We ran r2SCAN on tetragonal Cu$_{2}$EuF$_{2}$S$_{2}$Sr (space group P4mm) and found that its net spin moment is 0.9 μ_B/atom.
When orthorhombic CrPd$_{2}$Se$_{2}$ (space group Ibam) is calculated with r2SCAN, the net spin moment is 0.0 μ_B/atom.
We ran r2SCAN on monoclinic AgCrHfS$_{4}$ (space group P2) and found that its net spin moment is 0.0 μ_B/atom.
When monoclinic CFe$_{2}$Ge$_{2}$Zr$_{2}$ (space group C2/m) is calculated with r2SCAN, the net spin moment is 0.0 μ_B/atom.
When orthorhombic Ir$_{5}$NiSc$_{6}$ (space group Cmmm) is calculated with r2SCAN, the net spin moment is 0.0 μ_B/atom.
When tetragonal AgMg$_{2}$Y$_{3}$ (space group P4/mmm) is calculated with r2SCAN, the net spin moment is 0.0 μ_B/atom.
When tetragonal Co$_{2}$Na$_{5}$S$_{5}$ (space group I4mm) is calculated with r2SCAN, the net spin moment is 0.0 μ_B/atom.
We ran r2SCAN+rVV10 on orthorhombic FeSe$_{3}$TlU (space group Cmcm) and found that its net spin moment is 0.2 μ_B/atom.
We ran r2SCAN+rVV10 on monoclinic In$_{4}$MnS$_{8}$Zn (space group Cm) and found that its net spin moment is 0.0 μ_B/atom.
When orthorhombic AlCuF$_{6}$K (space group Pnma) is calculated with r2SCAN+U, the net spin moment is 0.0 μ_B/atom.
We ran r2SCAN on monoclinic AmBaO$_{8}$P$_{2}$ (space group C2/c) and found that its net spin moment is 0.4 μ_B/atom.
When La2CeP3 (space group P-3m1) is calculated with r2SCAN+rVV10, the net spin moment is 0.1 μ_B/atom.
We ran r2SCAN on trigonal Be$_{2}$H$_{8}$MnPu (space group P$\bar{3}$1m) and found that its net spin moment is 0.0 μ_B/atom.
When orthorhombic Mn$_{6}$Mo$_{2}$P$_{3}$ (space group Pmmn) is calculated with r2SCAN, the net spin moment is 0.0 μ_B/atom.
We ran r2SCAN+U on triclinic AlO$_{3}$V (space group P1) and found that its net spin moment is 0.0 μ_B/atom.
When monoclinic GdNbO$_{4}$ (space group P2/c) is calculated with r2SCAN, the net spin moment is 0.0 μ_B/atom.
When monoclinic FLaO$_{4}$Ru (space group C2/m) is calculated with r2SCAN, the net spin moment is 0.0 μ_B/atom.
We ran r2SCAN on tetragonal Al$_{2}$BFe$_{2}$La (space group P4/mmm) and found that its net spin moment is 0.0 μ_B/atom.
When triclinic CrLi$_{2}$O$_{14}$P$_{4}$V (space group P1) is calculated with r2SCAN+U, the net spin moment is 0.2 μ_B/atom.
When monoclinic Co$_{2}$In$_{9}$ (space group P2$_{1}$/c) is calculated with r2SCAN, the net spin moment is 0.0 μ_B/atom.
When rhombohedral Cd$_{2}$NpO$_{6}$Y (space group R3) is calculated with r2SCAN+U, the net spin moment is 0.2 μ_B/atom.
We ran r2SCAN+U on monoclinic Cl$_{8}$CsInPu$_{2}$ (space group P2/m) and found that its net spin moment is 0.0 μ_B/atom.
We ran r2SCAN on trigonal Ca$_{9}$Ge$_{3}$N$_{2}$ (space group P$\bar{3}$m1) and found that its net spin moment is 0.1 μ_B/atom.
When tetragonal BCo$_{2}$LaP (space group I4mm) is calculated with r2SCAN, the net spin moment is 0.0 μ_B/atom.
We ran r2SCAN+rVV10 on 2H-NbSe$_{2}$ and found that its net spin moment is 0.3 μ_B/atom.
When tetragonal CaLaY (space group P4/nmm) is calculated with r2SCAN, the net spin moment is 0.0 μ_B/atom.
When Cr2C (space group Pnma) is calculated with r2SCAN, the net spin moment is 0.0 μ_B/atom.
When orthorhombic Bi$_{2}$HgO$_{8}$Pu (space group Cmmm) is calculated with r2SCAN, the net spin moment is 0.0 μ_B/atom.
When LaMnGa3 (space group Pm-3m) is calculated with r2SCAN, the net spin moment is 0.0 μ_B/atom.
When orthorhombic C$_{2}$Fe$_{3}$Ta$_{6}$V$_{3}$ (space group Imm2) is calculated with r2SCAN, the net spin moment is 0.0 μ_B/atom.
When triclinic Cr$_{3}$O$_{14}$P$_{4}$ (space group P$\bar{1}$) is calculated with r2SCAN+U, the net spin moment is 0.0 μ_B/atom.
When Y2Co5Ni5 (space group Pmmm) is calculated with r2SCAN, the net spin moment is 0.9 μ_B/atom.